Computed values

Calculations on Li2UO4 [Cmmm, No. 65] with r²SCAN+D4 yield a mean electronic dielectric constant ε∞ of 3.618 and a long-wavelength index of refraction (isotropic average) of 1.902.
With PBEsol, we obtain for RbNaPo [P4/nmm, No. 129] (remark: doubtful) a mean electronic dielectric constant ε∞ of 5.082 and a long-wavelength index of refraction (isotropic average) of 2.254.
With SG4, we obtain for CaLaPTe [R3m] (remark: doubtful) a mean electronic dielectric constant ε∞ of 10.37 and a long-wavelength index of refraction (isotropic average) of 3.220.
With r²SCAN+D3(BJ)-ATM, we obtain for α-Y2Si2O7 a mean electronic dielectric constant ε∞ of 3.286 and a long-wavelength index of refraction (isotropic average) of 1.813. In the lab, Y2Si2O7 (phase not stated) shows a refractive index of 1.731 (at 589 nm, least principal value).
With PBEsol, we obtain for BaAlGeH [P3m1] (+1.5% uniaxial strain along [0001], other dimensions held) (remark: doubtful) a mean electronic dielectric constant ε∞ of 15.17 and a long-wavelength index of refraction (isotropic average) of 3.895.
Calculations on GaP [R-3m, No. 166] (strained +4.5% in shear between [11-20] and [1-100]) with PBEsol (remark: doubtful) yield a mean electronic dielectric constant ε∞ of 12.74 and a long-wavelength index of refraction (isotropic average) of 3.570. In the lab, unstrained GaP (F-43m) shows a refractive index of 3.31. In the lab, unstrained GaP (phase not stated) shows an electronic permittivity of 8.8599 (single crystal, 87 K, infrared optical measurement).
Calculations on CsMg3ZnPAs2 [Pmm2, No. 25] with GAM (remark: doubtful) yield a mean electronic dielectric constant ε∞ of 7.783 and a long-wavelength index of refraction (isotropic average) of 2.790.
Calculations on Rb2CuAuI6 [I4/mmm, No. 139] with PBEsol (remark: doubtful) yield a mean electronic dielectric constant ε∞ of 12.72 and a long-wavelength index of refraction (isotropic average) of 3.567.
With AK13, we obtain for CsNa2Cl3 [P-3m1, No. 164] a mean electronic dielectric constant ε∞ of 2.173, a long-wavelength index of refraction (isotropic average) of 1.474 and a ne − no of 0.019.
With PBEsol, we obtain for Mg4CdHgS6 [P2/m, No. 10] (remark: doubtful) a mean electronic dielectric constant ε∞ of 7.229 and a long-wavelength index of refraction (isotropic average) of 2.689.
With PBEsol, we obtain for Cd3BeSSe3 [P3m1] (remark: doubtful) a mean electronic dielectric constant ε∞ of 7.265 and a long-wavelength index of refraction (isotropic average) of 2.695.
Calculations on K2ZrPoO6 [Fm-3m, No. 225] with PBEsol (remark: doubtful) yield a mean electronic dielectric constant ε∞ of 5.373 and a long-wavelength index of refraction (isotropic average) of 2.318.
With AK13, we obtain for InYAl2N4 [P3m1] (+3% biaxial strain in the (0001) plane, other dimensions held) a mean electronic dielectric constant ε∞ of 5.364 and a long-wavelength index of refraction (isotropic average) of 2.316.
Calculations on GaAlPAs [Pmm2, No. 25] with EV93 yield a mean electronic dielectric constant ε∞ of 9.033 and a long-wavelength index of refraction (isotropic average) of 3.006.
With PBEsol, we obtain for CsAgCdSe2 [I-4m2, No. 119] (remark: doubtful) a mean electronic dielectric constant ε∞ of 6.993 and a long-wavelength index of refraction (isotropic average) of 2.644.
With r2SCAN, we obtain for AlSb [F-43m, No. 216] a mean electronic dielectric constant ε∞ of 10.21, a long-wavelength index of refraction (isotropic average) of 3.195 and a ne − no of 0.000. In the lab, it shows an electronic permittivity of 10.2 (cubic) and a refractive index of 3.4 (zincblende, at 785 nm).